Calculated properties

Formula	System	Theory	Remark	Ruthenium 3d5/2 electron binding energy below the Fermi level after calibration against a single experimental peak [eV]	Ru 3d5/2 binding energy shift relative to the substrate peak [eV]
Ru(0001)-p(2×2)-O (θ = 1/4, hcp sites)	surface Ru atom (bonded to O and 9 Ru, and to B of the adsorbate; 1.1 Å below the adsorbate-free surface's top heavy atom) beside intact adsorbed BCl3, 0.99 nm⁻² coverage	RPBE ΔSCF on r²SCAN+rVV10 geometries	its lab check passed, but had no case like this; at best metastable, as a reacted form is lower	279.93	-0.07